Simulation summary

CH3N(C)CH2 adsorbed on the Al/Co termination of CoAl(110) by r2SCAN+rVV10//rev-vdW-DF2 (remark: the same calculation in rev-vdW-DF2 missed its lab check; the slab's lower magnetic state isn't used) → ΔEf (vs. CH4(g), NH3(g), H2(g)) 3.37 eV
an isolated pair of neutral Se and Ta atoms, lowest electronic state found by scalar-relativistic r2SCAN → energy of the next electron configuration found above the lowest at 0.4 Å separation 0.39 eV, energy of the next electron configuration found above the lowest at 0.45 Å separation 0.12 eV, energy of the next electron configuration found above the lowest at 0.5 Å separation 0.47 eV, energy of the next electron configuration found above the lowest at 1 Å separation 0.58 eV, energy of the next electron configuration found above the lowest at 1.1 Å separation 0.46 eV, energy of the next electron configuration found above the lowest at 1.2 Å separation 0.02 eV
amorphous Al2O3 surface with an OH density of 7.2 nm⁻², WCl5 adsorbed on a full inhibitor layer of acetic acid (bound by AcOH + OH* → C2H3O2* + H2O; 5.4 per nm²), less one molecule per cell,, 1.11 nm² cell by r2SCAN+rVV10 (remark: not checked against measurements; one patch of a glass that a learned potential made; the reference layer relaxed to a lower form; the slab has a lower form) → molecular ΔE_ads (negative for binding) -1.63 eV
CuAl2 (I4/mcm), randomly placed Cu vacancies, 2.9 per 100 lattice sites, or 9% of the Cu sites by LDA on PBEsol geometries → DOS at EF 0.35 states/(eV atom)